DFT results

α-cristobalite SiO2(101) slab bearing 4.9 single silanols (≡Si-OH) per square nanometer of surface, band of the symmetric B-O stretch of OH bonded to B (mixed with the Si-O stretch of O bonded to B and Si; motion of the slab's own bonds; one mode per cell) at the reacting site before the step B-O-H* + Hf(NMe2)4 → B-O-Hf(NMe2)3* + HNMe2 (earlier: BCl3 binds at O-H and loses Cl as HCl, then H2O replaces the grafted group's Cl with OH, releasing HCl (twice)), 1.6 nm² surface cell; r2SCAN+rVV10 (remark: such values missed their lab check in r2SCAN+rVV10; less sure, as it couples to atoms that were held); ω_harm 752 cm⁻¹